Calculated properties

crystal & system & method & remark & lower limit of log_10[R_uptake(W(110))/R_uptake(SiO2)] at 250 °C & lower limit of log_10[R_uptake(W(110))/R_uptake(SiO2)] at 350 °C & upper limit of log10(R_W(110)/R_SiO2) for uptake at 250 °C & upper limit of log10(R_W(110)/R_SiO2) for uptake at 350 °C \\
\hline
clean (110) surface of tungsten in comparison with amorphous SiO2 bearing 4.1 OH per square nanometer & initial uptake of tris(tert-butoxy)(hydroxy)silane with no inhibitor, precursor at 10 Pa & transition-state theory on optB88-vdW//r2SCAN+rVV10 (no better than guessing on published processes) & r2SCAN+rVV10 missed its lab check on sticking probabilities; first steps on ideal surfaces, not a film's selectivity; one patch of a glass that a learned potential made; the limits are for a further step that takes 1 s or no time; the slab has a lower form; this approach missed its lab check on selectivity & 0.0 & 2.9 & 3.9 & 4.6 \\